First-principles data

H interstitial near the amorphous Al$_2$O$_3$/monolayer MoS$_2$ interface, 0.3 Å into the monolayer MoS2 from interface 2, bonded to 1 O at charge +1, bonded to 1 S at charge -1 | HSE06+D3(BJ) (remark: one site in one model) | net magnetic moment (spin only) in charge state -1: 0.00 μ_B | closest-neighbor bond length of the H atom, to S, charge state -1: 1.386 angstrom | intrinsic atomic orbital charge, H atom, q = -1: 0.05 e
reaction 2 Al(CH3)3(g) + WO2Cl2(g) → W(s) + 2 AlCl(g) + 2 CO(g) + 3 H2(g) + 4 CH3(g) | optB88-vdW//rev-vdW-DF2 (remark: this method missed its lab check, putting depositions too far uphill) | reaction energy (electronic): 12.82 eV | Gibbs free energy of reaction at 200 °C and 1 bar partial pressure of each gas: 6.89 eV | Gibbs free energy of reaction at 300 °C and 1 bar partial pressure of each gas: 5.86 eV | Gibbs free energy of reaction at 400 °C and 1 bar partial pressure of each gas: 4.83 eV